Computed values

r²SCAN+U predicts that ZnNiMnO4 (P4122) has a compression modulus of 190 GPa.

GGA-PBEsol predicts that ZrTiGeSi3 (C2) has a compression modulus of 139 GPa.

r²SCAN predicts that AlIrO4 (Cmmm) has a compression modulus of 250 GPa.

r²SCAN+rVV10 predicts that SnGe7 (P-43m) has a compression modulus of 68 GPa.